Q: What does HSE06 give for the Pt-Al compound PtAl (Pm-3m) (on the lattice of PtCu) (remark: without LO-TO splitting)?
A: The highest Γ-point phonon frequency is 263 cm^-1.

Q: What does PET-OMat-S (machine-learned potential) give for La2Ag3AuSi4 (lanthanum silver gold silicide) (C222)?
A: The aggregate shear-wave velocity V_S is 2.608 km s⁻¹ and the Debye characteristic temperature from elastic data is 319.3 K.

Q: What does r2SCAN give for WMoO4 (tungsten molybdenum oxide) (R3m)?
A: The harmonic mean of the directional hole effective masses is 0.477 m_e.

Q: What does r2SCAN give for Al2Se5 (aluminum selenide) (I4/m)?
A: The elastic stiffness coefficient c13 is 14.65 GPa, the elastic stiffness coefficient c33 is 97.80 GPa, the elastic stiffness coefficient c44 is 21.80 GPa, the Poisson's ratio (Voigt–Reuss–Hill average) is 0.129, the polycrystalline longitudinal sound velocity is 3.664 km s⁻¹ and the aggregate shear-wave velocity V_S is 2.392 km s⁻¹.